Calculated properties

[RPBE] bcc W symmetric tilt Σ9 (114)/[1-10] GB with C solute, solute concentration at the boundary of 1 atom/0.85 nm² (remark: the same calculation in r2SCAN missed its lab check): segregation energy at the most stable site, relative to an interstitial site in bulk W (negative = favorable segregation) = -2.90 eV